First-principles data

Crystal; Symmetry; Theory; Result
GeHf3O8; C2; PET-OMat-S (machine-learned potential); B0 82 GPa
orthorhombic BiCuSe2; Pmmn, orthorhombic; PBE+D3(BJ); DOS within ~0.2 eV of EF 0.212 states/eV per atom